Calculated properties

| crystal | space group | theory | remark | excess enthalpy over a mechanical mixture of C2/m MgV2O6 and C2/m MgTa2O6 [meV/atom] |
|---|---|---|---|---|
| MgTaVO6 | Cm | PET-OMAD-S (machine-learned potential) | doubtful: the cell and its end members may not have kept one structure | 13.60 |